Calculated properties

1. ZnInAl10 (C2/m): HSE06 D(E) averaged from about 0.4 eV below to about 0.4 eV above EF 0.301 states/eV per atom
2. Mg-Y-Au compound Mg2YAu (F-43m, cubic), Sc incorporated on the Y sublattice (Sc(Y)), 1 out of 8: r2SCAN a-axis length 6.953 Å, average nearest-neighbor distance at the 8-coordinate dopant site 2.902 Å, relative change in volume per atom -1.187 %